DFT results

compound  space group  method  directionally averaged hole effective mass (harmonic mean) [m0]
SnZnSe2  Cm  BEEF-vdW  0.869
Al5As4Sb  Imm2  r2SCAN  0.343